formula & space group & system & theory & result \\
\hline
BGO (Bi4Ge3O12) & - & - & HSE06 & energy of formation -1.47 eV/atom \\
V3AsN & Cmcm & - & PBEsol & volume 11.6 Å³/atom \\
YPo & Fm-3m & (100) surface & r2SCAN & surface energy 0.12 J/m2 \\
SrS2 & I4/mcm & - & r²SCAN+rVV10 & density 3.55 g/cm³; energy above competing phases 3 meV/atom; cohesive energy 4.34 eV/atom \\
GdScS3 & Pnma & - & r2SCAN & free path beyond which half of the heat is carried at 300 K by the Boltzmann equation in r2SCAN 19.8 nm; share of the heat-carrying phonons' scattering that is by four-phonon collisions at 300 K by the Boltzmann equation in r2SCAN 15.0 % \\
Cu2GaAlO4 & P-3m1 & temperature: 300, mass of: Cu, mass: 107.9 & Boltzmann equation in r²SCAN, with Cu's mass set to 107.9 & mean lattice thermal conductivity at 300 K by the Boltzmann equation in r2SCAN, with one element's mass changed 39.18 W/(m K); lattice thermal conductivity in its best direction at 300 K by the Boltzmann equation in r2SCAN, with one element's mass changed 53.06 W/(m K); lattice thermal conductivity in its worst direction at 300 K by the Boltzmann equation in r2SCAN, with one element's mass changed 32.24 W/(m K); ratio of the best direction's lattice thermal conductivity to the worst's at 300 K by the Boltzmann equation in r2SCAN, with one element's mass changed 1.65; mean lattice thermal conductivity with one isotope of each element at 300 K by the Boltzmann equation in r2SCAN, with one element's mass changed 39.96 W/(m K); mean width of the phonons, as a share of their frequency, at 300 K by the Boltzmann equation in r2SCAN, with one element's mass changed 1.80 % \\
Pt3Ge2 & Cmcm & - & r2SCAN & calculated band gap 0.00 eV \\
ordered Mg0.25Zn0.75Se & I-42m & - & r2SCAN & energy of formation -1.00 eV/atom \\
Sr5Bi2Sb2 & Cmce & - & r²SCAN+rVV10 & shear modulus 18 GPa; Young's modulus 47 GPa \\
pyrite-type MgTe2 & Pa-3 & - & DD-r²SCANH with spin-orbit coupling & calculated band gap 1.85 eV \\
Ca2ZnP2 & Cmc21 & - & r²SCAN+rVV10 & shear modulus 39 GPa; Young's modulus 96 GPa \\
CuAuS & Cmcm & - & r2SCAN & density 7.86 g/cm³; energy above competing phases 40 meV/atom; cohesive energy 3.58 eV/atom \\